Calculated properties

Crystal; Space group; Method; Result
hexagonal HfGe; P6_3/mmc, no. 194; r²SCAN; "unscreened plasma energy of free electrons 2.81 eV; least unscreened plasma energy over polarisations 2.56 eV; lowest plasmon 17.12 eV; sunlight absorbed by an opaque piece 49 %; daylight through a 10 nm film 27 %; width of hyperbolic range 0.00 eV"
orthorhombic Ca5Ag; Pnma, no. 62; r²SCAN; "states at the Fermi level per eV per atom of its element (Ca 3d) 0.73; states at the Fermi level per eV per atom of its element (Ag 4d) 0.023"